formula & symmetry & case & functional & remark & result \\
\hline
amorphous WO3 & - & one Ar atom, at one cell's bottleneck, centred 3.4 Å from the nearest atom of the undisturbed glass, closest contact Ar to O 3.40 Å & PBE0-D3(BJ) on r²SCAN+rVV10 geometries & not checked against measurements; a learned potential made the glass; its cells are open ones, with large voids; one of the path's saddles is unconfirmed, so the barrier may be too low; counted from a lower form of the glass & diffusion energy barrier ΔE_diff (top of the easiest pathway through the glass, with the lowest-energy site as zero) 0.11 eV \\
Ru-for-Al substitution at the CSL interface of NiAl(110) and 3C-SiC(111) (Si-terminated) & - & 1.16 nm² of interface per solute atom, surface cell ratio 10:14, relative rotation 10.9°, residual SiC strain 1.4% / -0.6% & PBEsol & the same calculation in r2SCAN missed its lab check; an idealized interface, with no sites tried inside the SiC; includes a transfer of charge that parted faces wouldn't have & free-surface minus interface segregation energy per solute atom (Rice-Wang, negative = embrittling), with the solute on the SiC fracture surface 1.54 eV \\
arsenic vacancy near the HfO₂/GaAs(110) interface & - & 3.1 Å deep in GaAs, measured from interface 1 (upper (110) face of GaAs against HfO₂), 4 Ga neighbours & HSE06 & one site in one model; the defect moves or rebonds away from this site & M_tot (spin) for charge state 0 1 Bohr magnetons; shortest Ga···Ga separation across the vacancy, charge state 0 3.46 angstrom; largest atomic Hirshfeld spin population, on Ga, charge state 0 0.38 Bohr magnetons \\
Ni₂Al₃ & No. 164 & B interstitial (Bᵢ), energetically most favorable site, B dislodges Ni and takes its place, 8 Al and 3 Ni around B, host Ni moved off regular sites, for B₂H₆ decomposing to dissolved B and free H₂ & r²SCAN & not checked against measurements; the lowest interstitial has a host atom off its site, which may take a high barrier to reach; in the undisturbed crystal it would dissolve less, bind to vacancies more strongly and perhaps move faster & solution energy without ZPE correction 1.85 eV; ZPE-corrected solution energy 1.46 eV \\
W(110) with no preadsorbed species & - & band of the C-O stretch of O bonded to C and W (one mode per cell) at the reacting site after the step Mo(CO)6 → Mo(CO)5* + CO*, computational cell 1.1 nm² in area & r²SCAN+rVV10 & the product may have lower forms & average length of the stretching bonds 1.305 angstrom; longitudinal Cartesian force constant between the bonded atoms 31.7 eV/Å² \\
Ge DB backed by three Ge atoms near the Ge(001)/GeO₂ interface & - & 0.9 Å into the Ge from interface 1, total charge 0, reaction: Ge-F + H2O → Ge-OH + HF & r²SCAN & one path at one site in one model; HSE06 and r2SCAN have different tops; not checked against measurements & relative energy of the transition structure (zero: neutral passivated defect alone + gaseous H₂O) 0.61 eV \\
one Pb atom on a free-standing octahedral (1T) HfSe₂ monolayer missing one Se atom from the upper face and a nearest Se atom from the lower face & - & - & RPBE on r²SCAN+rVV10 geometries & the same calculation in r2SCAN+rVV10 missed its lab check; may not be converged; the empty opening is metastable & transition-state energy for penetration relative to the free atom -1.29 eV; ETS for penetration vs. adatom on the pristine sheet 0.25 eV \\
antiferrodistortive STO & - & Ir on the Ti site (Ir(Ti)), charge 0, spin 1/2, about C1 symmetry, nucleus: Sr with 12 O at 2.65 to 2.87 Å, 3.38 Å from the atom with the most spin & r²SCAN on HSE06 geometries & some of the distortion may be the host's own; the sign means little, as η is near 1 & CQ(⁸⁷Sr) -5.97 MHz \\
NbC & Fm-3m & Os migration by the interstitial mechanism & r²SCAN & - & Bader charge on Os at the saddle point -0.01 e; magnetic moment of Os at the transition state 0 Bohr magnetons; relaxation volume at the saddle point 24.4 Å^3; shortest Os–C separation in the transition-state geometry 1.93 angstrom; shortest Os–Nb separation in the transition-state geometry 2.16 angstrom \\
gas-phase dissociation Nb(O)H(OiPr)2 → NbO(OiPr)2 + H & - & - & r²SCAN-D4//ωB97X-D3(BJ) & not checked against measurements & D_0 3.11 eV \\
intermediate in the aqueous cleavage of the Si-Si bond of Si(OH)-Si at a corner of a ten-atom cage cut from silicon and capped with H, as on a (111) face (a cluster model of silicon) by OH⁻ with N(CH3)4⁺ & - & 3 further explicit waters, etchant at 1 mol/L, its parts already together, direct path with no adduct; at this point: with the bond broken and a new group on the center & B3LYP-D4/C-PCM & - & Si(central)–Si(leaving) bond length 4.231 angstrom \\
amorphous indium gallium zinc oxide with an atomic ratio of In:Ga:Zn = 2:1:3 & - & O atom (bonded to 2 In and 1 Ga; 3.91 Å from the defect) at interstitial H (charge -1; as a hydroxyl; nearest metals Zn at 2.3 Å, Zn at 2.4 Å, Zn at 2.5 Å, Zn at 2.6 Å and In at 2.8 Å) & LAK on r²SCAN geometries & such values missed their lab check; a learned potential made the glass; metals trap two of the electrons, and in HSE06 such forms are almost never as stable as charge +1; includes a lasting rearrangement of the glass & C_Q (e²qQ/h) of ¹⁷O 4.17 MHz \\
reaction Co(acac)3* → Co(CH3C(O)CHC(CH2)O)(acac)2* + H* on Si-terminated CoSi2(111) precovered with 4.0 CH3 per nm² & - & 1.49 nm² cell, acac: acetylacetonate & r²SCAN+rVV10//rev-vdW-DF2 & the same calculation in rev-vdW-DF2 missed its lab check on clean surfaces' barriers & forward activation barrier from the adsorbed reactant 1.03 eV; transition-state energy referenced to the vapor-phase reactant 0.19 eV \\
an N dangling bond (backed by three Ga) with added H near the interface of HfO2 on GaN(0001) & - & 1.3 Å into the GaN from interface 2, the N face, (000-1), of GaN against HfO2 & HSE06 & one site in one model; shallow levels aren't counted; a lower structure may be missing & charge state with the lowest formation energy at every Fermi level in the GaN gap 0.00 e \\
uncoated RuAl(110) substrate & - & ordered monolayer of the thiol C12H23F3S (R-SH → RS* + ½ H2, R = 12,12,12-trifluorododecyl), 1-molecule cell, 3.99 molecules/nm² & BEEF-vdW on rev-vdW-DF2 geometries & this kind of calculation missed its lab check; r2SCAN+rVV10's magnetism here may be an artefact; such changes were mostly too negative & Φ_coated − Φ_uncoated 0.10 eV \\
MoP (molybdenum phosphide) & No. 187 & substrate-free layer, 1.13 nm thick, parallel to the (112̄0) plane, 7 layers of atoms, upper face decorated with ordered fluorine adatoms (5.6 nm⁻²), J ∥ [11̄00], T = 300 K & PBEsol on rescaled r²SCAN geometries & not checked against measurements; functionals differ widely on its moments & ballistic-limit G/W 3.10 G₀/nm; ballistic conductance per unit area 0.214 ×10¹⁵ S/m²; (G_bal/A)/(G_bal/A)_bulk 0.344; bulk-normalized conductivity (CRTA, same τ as bulk) 0.0884 \\
reaction Zr(CH3O)(MeCp)* → Zr(CH3O)* + (MeCp)* on Al-terminated D023-ZrAl3(110) & - & - & optB88-vdW//rev-vdW-DF2 & this method puts whole depositions too far uphill & reaction energy with each species adsorbed separately 1.40 eV \\
Si₂CN₄ (silicon carbodiimide nitride) & No. 41 & Rh on the Si site (Rh(Si)) & G₀W₀@r²SCAN + r²SCAN relaxation energies & less sure for a partly filled d or f shell; a charge may not be stable; the carriers may be the host's own; the host's gap may be too narrow; a doubtful quasiparticle; not converged with the cell's size; not checked against measurements & (+/2+) defect level above the top of the valence band 0.25 eV \\
pseudomorphic Si0.5Ge0.5 on Si(001) & - & Ge atom (bonded to 1 H at 1.68 Å, 1 Si at 2.37 Å and 2 Ge at 2.40 to 2.41 Å; bonded to the added H; 7.5 Å into the Si0.5Ge0.5 from the other interface) at interstitial H (charge +1; 8.2 Å into the Si0.5Ge0.5 from the interface) in a stack & HSE06 & one small model of the interface & ground-state Ge partial charge from intrinsic atomic orbitals 0.18 e \\
α-cristobalite SiO₂(101) slab bearing 4.9 single silanols (≡Si-OH) per square nanometer of surface & - & band of the Si-O stretch of OH bonded to Hf and Si (one mode per cell) at the reacting site after the step O-HfCl3* + iPrOH → O-HfCl2(OiPr)* + HCl (earlier: HfCl4 binds at O-H and loses Cl as HCl), computational cell 1.6 nm² in area & rev-vdW-DF2 & such values missed their lab check in r2SCAN+rVV10; the product may have lower forms & harmonic vibrational frequency 813 1/cm \\
AlAs (F-43m) at a substitutional Be doping level of 6.8×10²⁰ cm⁻³ (Al-site dopant fraction x = 3.12%) & - & neutral dopants arranged periodically, fixed undoped r2SCAN cell, without spin-orbit interaction & HSE06 on r²SCAN geometries & this method missed its lab check & calculated ΔEg on doping (host-like band edges) -0.038 eV \\
N* on Mo(110) with 8.9 pre-adsorbed Cl* per nm² & - & slab area 1.12 × 10⁻¹⁴ cm² per cell & rev-vdW-DF2 & the layer rearranges into a higher form than its reference, and a lower one may exist & minimum adsorbate–surface N–Mo distance 2.01 angstrom \\
Sn monomer at a close-packed step on Nb(110) & - & - & transition-state theory on PBEsol & the same calculation in r2SCAN+rVV10 missed its lab check on barriers & hop frequency per pathway along the bottom of the step at 25 °C 250000 s⁻¹; hop frequency per pathway along the bottom of the step at 100 °C 6.1e+06 s⁻¹; hop frequency per pathway along the bottom of the step at 250 °C 2.4e+08 s⁻¹; hop frequency per pathway along the bottom of the step at 400 °C 1.8e+09 s⁻¹ \\
Rh & Fm-3m & kink in the B step (close-packed, with a triangular microfacet) on the (111) surface, unreconstructed, from the vicinal (17 19 9) surface with kinks 12.0 Å apart and terraces 7.7 Å wide & PBEsol & the same calculation in r2SCAN+rVV10 missed its lab check & kink formation energy Ek 289 meV; estimated mean kink–kink distance for noninteracting thermal kinks at T = 25 °C 10000 nm; estimated mean kink–kink distance for noninteracting thermal kinks at T = 200 °C 160 nm; estimated mean kink–kink distance for noninteracting thermal kinks at T = 400 °C 20 nm \\
ScAl & No. 221 & - & r²SCAN & not checked against measurements & area-normalised bulk conductance in the ballistic limit ([011] direction, 300 K) 0.387 ×10¹⁵ S/m² \\
decomposition of SiH₂I₂* to SiH₂I* + I* on Ni/Si-terminated NiSi(111) preloaded with 5.2 I/nm² & - & slab area 1.16 × 10⁻¹⁴ cm² per cell & r²SCAN+rVV10//rev-vdW-DF2 & the same calculation in rev-vdW-DF2 missed its lab check on clean surfaces' barriers; it may split as it lands; the surface itself rearranges & forward activation barrier from the adsorbed reactant 1.70 eV \\
adsorbate-free In₂O₃(111) in the bixbyite structure & - & Hf atom (in Cl3Hf; bonded to 3 Cl, and to 3 O of the surface) of reacted HfCl4 (split into Cl3Hf (on In and O) and Cl (on In)), areal coverage of 0.56 per square nanometer & PBEsol ΔSCF on r²SCAN+rVV10 geometries & not checked against measurements; other products may be lower; less sure for a transition metal in a compound & Hf 4f7/2 chemical shift referenced to the hafnium atom bonded to 4 Cl in the free HfCl₄ molecule -2.11 eV \\
Al(N(CH3)2)2(acac) adsorbed on Al-terminated NiAl(100) & - & acac: acetylacetonate & RPBE//rev-vdW-DF2 & the same calculation in rev-vdW-DF2 missed its lab check on binding energies & free energy of adsorption with harmonic vibrational contributions at 200 °C and 10 Pa 0.12 eV; free energy of adsorption with harmonic vibrational contributions at 300 °C and 10 Pa 0.48 eV; free energy of adsorption with harmonic vibrational contributions at 400 °C and 10 Pa 0.84 eV \\
GaAl7N8 & Cm & Pd on Ga's site, an ordered alloy & DD-RSH-CAM & - & closest palladium–nitrogen distance, charge state -1 2.12 angstrom; distance of the Pd atom from the lattice site, charge -1 0.05 angstrom; closest palladium–nitrogen distance, charge state -2 2.16 angstrom; distance of the Pd atom from the lattice site, charge -2 0.23 angstrom; closest palladium–nitrogen distance, charge state -3 2.19 angstrom; distance of the Pd atom from the lattice site, charge -3 0.38 angstrom \\
fluorinated monoclinic HfO2(-111), with 18.3 F per nm² & - & surface F atom (bonded to Hf; 0.5 Å below the adsorbate-free surface's top heavy atom) beside intact adsorbed SiH3(NiPr2), coverage 0.76 per nm² & PBEsol ΔSCF on r²SCAN+rVV10 geometries & its lab check passed, but had no case like this; the surface is metastable, as it has a lower form; a bond of the surface opens & F 1s core-level binding energy (CLBE, from the surface's pre-adsorption vacuum level, aligned to one measured peak) 691.06 eV \\
HfZrO₄ (HZO) & No. 7 & Y on the Zr site (Y(Zr)), polar orthorhombic phase, Hf and Zr in alternate (001) planes, charge +1, spin 1, about C1 symmetry, nucleus: O with 2 Hf at 2.08 to 2.13 Å, 1 Zr at 2.20 Å and 1 Y at 3.04 Å, 4.61 Å from the atom with the most spin & HSE06 & a lower, rearranged state exists & ¹⁷O A_iso -3.85 MHz; anisotropic ¹⁷O hyperfine coupling constant b (A∥ = a + 2b) -4.05 MHz; ¹⁷O NQCC 0.82 MHz; asymmetry parameter of the electric-field-gradient (EFG) tensor 0.60; N↑ − N↓ in the atom's Voronoi cell 0.045 electrons; s-orbital spin population in the atom's PAW sphere 0.001 electrons \\
β-Si₃N₄(0001) with 6.0 NH₂/nm² and 6.0 NH/nm² & - & gain peak (mostly the symmetric N-H stretch of weakly hydrogen-bonded NH2 bonded to Si) in the infrared difference spectrum (after less before, reacting groups only, field normal to the surface, 20 cm-1 line width) of the step N-H* + Ru(EtCp)(dmpd) → N-Ru(EtCp)* + Hdmpd (dmpd = 2,4-dimethylpentadienyl), computational cell 1.5 nm² in area & r²SCAN+rVV10 & such values missed their lab check in r2SCAN+rVV10; the product may have lower forms & harmonic vibrational frequency 3451 1/cm \\